Simulation summary

r2SCAN+rVV10 run on amorphous HfO2 with 6.7 OH/nm², hexafluoroacetylacetone (enol) adsorbed, 1.19 nm² cell (remark: one patch of a glass that a learned potential made) finished: shortest distance from the molecule's O to the surface's Hf = 2.44 angstrom, Bader charge of the adsorbate = -0.04 e